{"formula": "non-crystalline InGaZnO4", "case": "O atom (bonded to 1 In, 1 Ga and 2 Zn; 3.17 Å from the defect) at interstitial H (charge -1; as H on metal; nearest metals Zn at 1.6 Å, In at 2.1 Å, Zn at 2.8 Å, In at 3.0 Å and Ga at 3.3 Å)", "xc": "LAK on r2SCAN geometries", "remark": "such values missed their lab check; a learned potential made the glass; usually not the lowest form at this charge", "quadrupole coupling C_Q of ¹⁷O [MHz]": 3.35}